DFT results

When the reaction Ru(EtCp)2 → C14H17Ru* + H* (by C-H scission; Ru(EtCp)2 = bis(ethylcyclopentadienyl)ruthenium) at a full inhibitor layer of pyridine (bound by pyridine → C5H4N* + ½ H2; 4.6 per nm²) on clean Mo(110) (1.54 nm² cell, gas at 10 Pa) is calculated with transition-state theory on r²SCAN+rVV10 (remark: not checked against measurements; the inhibitors move aside, over an unknown barrier; with estimated vibrations), the activation energy for reaction out of the adsorbed state from the Arrhenius equation at 250 °C is 1.67 eV, the log10 of the pre-exponential factor for the reaction from the adsorbed state in s⁻¹ at 250 °C is 12.9, the decadic logarithm of the rate coefficient in s⁻¹ for reaction out of the adsorbed state at 250 °C is -3.2, the lg(k_rev/s⁻¹), T = 250 °C is 8.0 and the log10 of the reaction probability at 250 °C is -15.0.
When a C atom (in C2H5S; bonded to 3 H and C) of reacted EtSH (split into C2H5S (on In) and H (on O)) on (111)-oriented bixbyite In2O3 with a bare surface (coverage 0.56 per nm²) is calculated with r²SCAN+rVV10 (remark: other products may be lower), the r(C-H) is 1.09 Å, the r(C-C) is 1.52 Å and the height z (z = 0 at the top heavy atom of the adsorbate-free surface) is 2.9 Å.
When Ga on Al's site in wurtzite AlN [P63mc] (neutral) is calculated with DFT (PBEsol), the smallest eigenvalue of the on-site force-constant matrix of Ga is 18.0 eV/Å², the Ga self-force constant in the principal direction of intermediate stiffness is 19.3 eV/Å² and the maximum principal value of the onsite force-constant tensor Φii of the gallium atom is 19.3 eV/Å².
We ran PBEsol on HSE06 geometries on Ti at the Zr position (Ti_Zr) in baddeleyite (zirconium dioxide) (charge -2, spin 1, about C1 symmetry, nucleus: O with 3 Zr at 2.11 to 2.20 Å and 1 Ti at 2.26 Å, 2.26 Å from the atom with the most spin) and found that its Fermi contact hyperfine coupling a_iso of ¹⁷O is 2.35 MHz, its electron–nuclear dipolar coupling constant T for ¹⁷O (A∥ = A_iso + 2T) is -1.19 MHz, its eQV_zz/h at the ¹⁷O nucleus is -0.53 MHz and its N↑ − N↓ in the atom's Voronoi cell is 0.039 electrons.
We ran PBEsol on HSE06 geometries on a vacancy of O next to a vacancy of O in monoclinic HfO2 [P21/c] (charge -1, spin 1/2, on the O site with 4 Hf at a mean 2.20 Å and the O site with 4 Hf at a mean 2.20 Å, about Ci symmetry, nucleus: O with 3 Hf at 2.05 to 2.10 Å, 2.05 Å from the atom with the most spin, mean of 2 alike) and found that its Fermi contact hyperfine coupling a_iso of ¹⁷O is 1.93 MHz, its electron–nuclear dipolar coupling constant T for ¹⁷O (A∥ = A_iso + 2T) is -1.35 MHz, its eQV_zz/h at the ¹⁷O nucleus is -0.63 MHz and its N↑ − N↓ in the atom's Voronoi cell is 0.018 electrons.
When the reaction Al-O + H2 → Al-H + H-O of one molecule with one Al-O bond in glassy Al2O3 (at one 1.79 Å bond picked as typical, with the attacked Al bonded to 5 O, and the leaving O to 3 Al at angles of 121° and 129° to the bond) is calculated with r²SCAN+rVV10 (remark: barely checked against measurements; a learned potential made the glass; probably about 0.2 eV too low, to judge by coupled cluster on molecules; the search is unsure in glasses with a metal; the attacked bond doesn't fully break; a higher saddle may lie on the way), the transition state energy ETS (referenced to the free gas and pristine glass) is 2.66 eV.
When the removal of one oxygen atom from an isolated SeO2Br molecule to leave SeOBr is calculated with ωB97M-V//ωB97X-D3(BJ) (remark: not checked against measurements), the BDE(0 K) is 2.35 eV.
We ran HSE06 hybrid DFT on missing O atom with 2 F atoms added, near the boundary of amorphous HfO2 on amorphous InGaZn4O7 (0.2 Å into the amorphous HfO2 from interface 1) (remark: one site in one model; the defect moves or rebonds away from this site; a lower structure may be missing; not checked against measurements) and found that its Eb (positive = bound) vs. 2 isolated interstitial F atoms 4.1 Å into a-HfO2, EF at the VBM of a-InGaZn4O7 is -6.65 eV, its Eb (positive = bound) vs. 2 isolated interstitial F atoms 4.1 Å into a-HfO2, EF at midgap of a-InGaZn4O7 is -1.70 eV and its energy gained by binding 2 separate interstitial F atoms from 4.1 Å into a-HfO2 (positive if bound), EF at the bottom of the a-InGaZn4O7 conduction band is -0.66 eV.
When the reaction Si-O + H2O → Si-OH + H-O of one molecule with one Si-O bond in glassy Hf2Si2O5N2 (at one 1.62 Å bond picked for a low transition state and for a low product, with the attacked Si bonded to 3 O and 1 N, and the leaving O to 2 Si at an angle of 132° to the bond) is calculated with rev-vdW-DF2 on r²SCAN+rVV10 geometries (remark: barely checked against measurements; a learned potential made the glass; other bonds change too; probably about 0.2 eV too low, to judge by coupled cluster on molecules; the search is unsure in glasses with a metal; includes the molecule's move from another atom, where it may react more easily), the activation energy relative to the molecule's lowest-energy state next to the bond is 1.52 eV.
When Ca and Zr co-doped wurtzite AlN (8.33% and 8.33% of cation sites, respectively) (stress-free, one quasi-random Al40Ca4Zr4N48 cell, lowest unconstrained path found for polarization reversal in 48 formula units) is calculated with DFT (PBEsol) (remark: not checked against measurements), the polarization switching barrier is 68.3 meV per formula unit.
We ran optB88-vdW//rev-vdW-DF2 on the reaction cyclo[C(CH3)CH2CH2CHCH]* → MeCpH* + H* on Ir(111) (MeCpH: 1-methylcyclopentadiene) (remark: not checked against measurements) and found that its reaction energy with each species adsorbed separately is -0.48 eV.
We ran DFT-LDA on rutile-structured TiO2 with 1 barium substituted for titanium and 2 interstitially incorporated hydrogen per 8 formula units (lowest arrangement found, stress-free, space group Cm, the ideal rutile cell's axes a ≤ b) (remark: not checked against measurements; the rutile cell is partly reconstructed; undoped rutile TiO2 comes out much too soft; includes local shifts around the defects) and found that its average Ti polar off-centering along a is 0.011 Å, its polar displacement parallel to b averaged over titanium sites is 0.022 Å, its mean polar off-centring of titanium along the c axis is 0.000 Å and its ionic polarisation (point-charge model, formal valences) is 5.1 μC cm⁻².
When a Zn atom (bonded to 4 O at 1.88 to 2.08 Å) in a-Ga-Zn-O (cation ratio Ga:Zn = 1:1) (defect-free, quenched sample 1) is calculated with r²SCAN with semicore states (remark: such values missed their lab check; a learned potential made the glass), the ⁶⁷Zn quadrupolar coupling constant C_Q is 39.0 MHz.
When In-doped polar orthorhombic ZrO2 (Pca2₁) with In on 6.25% of cation sites and charge-compensating vacancies on 1.56% of O sites ((001) film at -2% biaxial strain, one quasi-random Zr30In2O63 cell) is calculated with r2SCAN meta-GGA (remark: not checked against measurements), the mean static dielectric constant at fixed strain is 23.7, the κ along the surface normal of the film (static, fixed strain) is 27.0, the tr(ε∞)/3 is 4.98, the static dielectric constant along the long a axis at fixed strain is 20.1, the ε22(0), electronic plus ionic, at fixed strain is 24.1 and the static dielectric constant along the polar c axis at fixed strain is 27.0.
We ran PBE0-D3(BJ) on r²SCAN+rVV10 geometries on the reaction Si-O + H2 → Si-H + H-O of one molecule with one Si-O bond in OSG network (SiCOH) of composition Si27C18O45H54 with 1.5 silicon atoms per CH3 group (mean over 3 typical bonds) (remark: barely checked against measurements; the glass is a bond-switching model; probably about 0.2 eV too low, to judge by coupled cluster on molecules) and found that its transition state energy ETS (referenced to the free gas and pristine glass) is 2.66 eV and its activation energy relative to the molecule's lowest-energy state next to the bond is 2.76 eV.
When CH3CH* → CH3C* + H* on the Si-terminated TaSi2(10-12) surface is calculated with harmonic transition-state theory on r²SCAN+rVV10//rev-vdW-DF2 (remark: the same calculation in rev-vdW-DF2 missed its lab check on barriers), the log10(k1/s⁻¹), forward step, T = 200 °C is 9.1, the log10(k1/s⁻¹), forward step, T = 300 °C is 9.8, the log10(k1/s⁻¹), forward step, T = 400 °C is 10.3 and the log10 kb (s⁻¹ per site, unit coverages) at 300 °C is 6.6.
When the gas-phase reaction Sn(OEt)2 → Sn(OH)(OEt) + C2H4 is calculated with transition-state theory on CCSD(T)//PBE0-D3(BJ) (remark: not checked against measurements), the log10 of the high-pressure-limit rate constant in s⁻¹ at 200 °C is -15.6, the log10 of the high-pressure-limit rate constant in s⁻¹ at 300 °C is -10.5 and the log10 of the high-pressure-limit rate constant in s⁻¹ at 400 °C is -6.9.
We ran LAK on r²SCAN geometries on an O atom (bonded to 2 In and 2 Ga; 2.60 Å from the defect) at an O vacancy (charge 0; the missing O was bonded to 2 Ga and 1 Zn; nearest metals Zn at 1.5 Å, Ga at 1.6 Å, Ga at 2.3 Å, Ga at 2.5 Å and Ga at 3.4 Å) in amorphous In-Ga-Zn oxide (In:Ga:Zn = 2:1:1) (remark: such values missed their lab check; a learned potential made the glass) and found that its nuclear quadrupole coupling constant C_Q of ¹⁷O is -2.01 MHz.
We ran r²SCAN-D4//ωB97X-D3(BJ) on the gas-phase dissociative electron attachment e⁻ + Si(iBu)Cl2 → Si(iBu)Cl + Cl⁻ (remark: not checked against measurements) and found that its thermochemical threshold Eth(0 K) is 0.15 eV.
When one impact of a neutral 50 eV Ar atom on structurally rearranged amorphous Si3N4 surface bearing NH2 and NH groups (incident along the normal, on a line that passes 1.12 Å from N 4.2 Å below the top and 0.41 Å from Si 5.2 Å below the top, slab at 0 K, at the moment of the greatest force on the projectile) is calculated with r2SCAN meta-GGA (remark: not checked against measurements; one trajectory, not a mean; a learned potential made the glass), the E_pot relative to the resting slab plus the isolated projectile is 20.14 eV.
We ran RPBE//rev-vdW-DF2 on the reaction Ti(N(CH3)2)2Cl2* → Ti(CH3NCH2)(N(CH3)2)Cl2* + H* on Al-terminated γ-TiAl(110) (remark: this method puts whole depositions too far uphill) and found that its reaction energy with each species adsorbed separately is 0.30 eV.
We ran r²SCAN+rVV10 with PBEsol's Born charges and ε∞ on a (111)-oriented SrTiO3/SrSnO3 perovskite superlattice (2 and 2 cation planes in turn, stress-free, space group Pc, pseudocubic axes a ≤ b ≤ c, single domain at 0 K and fixed strain) (remark: this method missed its lab check; omits the quantum motion that keeps real SrTiO3 non-polar) and found that its minimum principal static relative permittivity is 31.9, its middle eigenvalue of ε_static is 59.4 and its largest principal static dielectric constant is 72.5.
When B82-Zr2Al [P63/mmc] is calculated with rev-vdW-DF2, the energy above this structure for a polymorph in space group I4/mcm is 0.047 eV/atom.
We ran DFT (PBEsol) on the Σ3 (112)[1-10] symmetric tilt grain boundary in rock-salt TiN (remark: not checked against measurements) and found that its separation work is 3.48 J/m2.
When Rh at the Ga position (Rh_Ga) in rhombohedral indium gallium zinc oxide (ZnInGaO4) [R3m] is calculated with r²SCAN with HSE06 band edges (remark: less sure for a partly filled d or f shell; the host's gap may be too narrow), the (+2/+1) defect level above the top of the valence band is 0.71 eV, the (+2/+1) defect level below the bottom of the conduction band is 2.32 eV, the (+1/0) defect level above the top of the valence band is 1.46 eV, the (+1/0) defect level below the bottom of the conduction band is 1.57 eV, the (0/−1) defect level above the top of the valence band is 2.88 eV and the (0/−1) defect level below the bottom of the conduction band is 0.15 eV.
We ran HSE06 ΔSCF on a Si atom (bonded to 2 O at 1.62 to 1.66 Å and 2 Si at 2.43 to 2.48 Å; 4.4 Å from the defect's centre; 0.5 Å into the Si from the interface) at interstitial H (charge +1; 0.9 Å into the Si from the interface) in a stack of Si(001)–Si4O5N2 interface (remark: atoms' shifts narrowly missed their lab check; one small model of the interface; the frozen core made Si's shifts 12% too large in test molecules) and found that its ΔBE(Si 2p) vs. the interior mean of defect-free Si is 2.46 eV.
We ran r2SCAN meta-GGA on chlorine incorporated in place of oxygen in an amorphous In-Ga-O network (In-to-Ga ratio of 1 to 1) (Fermi level at the conduction band minimum, against ½Cl2 and ½O2) (remark: a learned potential made the glass; not checked against measurements) and found that its standard deviation of the formation energy over sites, charge state +1 is 0.22 eV.
When fluorine incorporated in place of oxygen in an amorphous Ga-Zn-O network (Ga-to-Zn ratio of 2 to 1) (at an O site originally bonded to Ga at 1.83 Å, Ga at 1.94 Å, Zn at 2.09 Å, Fermi level at the conduction band minimum, against ½F2 and ½O2) is calculated with HSE06 (relaxed in HSE06) (remark: a learned potential made the glass; not checked against measurements; one site in one model), the formation energy in charge state +1 is -0.31 eV and the formation energy in charge state -1 is 0.68 eV.
When one Fe atom on free-standing monolayer h-BN with a four-atom hole (one N and its three neighbours) (at the transition state for passing through) is calculated with r²SCAN+rVV10, the out-of-plane distance from the center plane of the sheet is 0.08 Å, the Bader charge on the Fe atom is 1.33 e, the Hirshfeld moment on Fe is 2.80 μ_B, the N↑ − N↓ is 4 μ_B, the shortest Fe–N interatomic distance is 1.75 Å and the shortest Fe–B interatomic distance is 2.29 Å.
We ran RPBE//r²SCAN+rVV10 on the etch step (*Si)2(*SiBr)SiBr + HCl(g) → (*Si)2SiBrCl + *SiHBr (HCl breaking the Si-Si dimer bond) on Br-terminated Si(100)-(2×1) (one Br per dimer atom) (1.18 nm² cell) (remark: not checked against measurements) and found that its E_ads of the reactant (negative if bound) is 0.03 eV and its product energy minus the sum of the isolated reactant energies is 1.39 eV.
We ran r²SCAN+rVV10 on HfO2, tetragonal, S.G. P42/nmc, cation sites 3.12% Ba and 6.25% Nb (stress-free, one quasi-random Hf29Nb2BaO64 cell) (remark: the tetragonal cell is distorted, and is tetragonal only on average) and found that its mean qB(Nb) is 2.87 e, its mean qB(Hf) is 2.74 e, its mean qB(Ba) is 1.53 e and its mean qB(O) is -1.35 e.
When an O atom (bonded to 2 Ga and 1 Zn; 3.35 Å from the defect) at interstitial H (charge +1; as a hydroxyl; nearest metals Ga at 2.4 Å, Zn at 2.5 Å, Zn at 2.6 Å, Ga at 2.8 Å and Zn at 3.1 Å) in a-Ga-Zn-O (cation ratio Ga:Zn = 1:2) is calculated with HSE06 on r²SCAN geometries (remark: such values missed their lab check; a learned potential made the glass), the nuclear quadrupole coupling constant C_Q of ¹⁷O is 4.02 MHz.